{"formula": "orthorhombic BaSe2Mo2O11", "sg": "Cmc21", "case": "+2.25% (010) biaxial strain", "xc": "HSE06@PBE", "calculated band gap [eV]": 4.2}